Q: What does transition-state theory on optB88-vdW//r2SCAN+rVV10 give for the reaction MoO2Cl2 → MoO2Cl* + Cl* at a full inhibitor layer of aniline (bound by aniline → C6H6N* + ½ H2; 4.0 per nm²) on Ru(0001), with a quarter layer of O in hcp hollows (2×2) (1.76 nm² cell, gas at 10 Pa) (remark: not checked against measurements; from a constrained structure, not a true saddle; the inhibitors move aside, over an unknown barrier; the product can fall back, so it assumes a further step that takes 1 s; the top may be a constrained point on the way into the layer; with estimated vibrations)?
A: The log10 of the net rate per site in s⁻¹, ignoring competing reactions (250 °C) is -16.5, the log10 of the net rate per site in s⁻¹, ignoring competing reactions (400 °C) is -15.8 and the log10 of the net rate per site in s⁻¹, ignoring competing reactions (550 °C) is -15.3.